DFT results

- Mn5Ge3 (P63/mcm): r2SCAN magnetization M 1.92 μB/atom [experiment: saturation moment per atom 1.56 μB (hexagonal Mn5Si3 (D8_8) type, earlier measurement)]